Simulation summary

AlGa<sub>4</sub>InSb<sub>6</sub> [No. 156] by r2SCAN -> enthalpy of formation -0.21 eV per atom
Zn<sub>2</sub>CuRu [No. 225] by r2SCAN -> volume 12.9 A^3/atom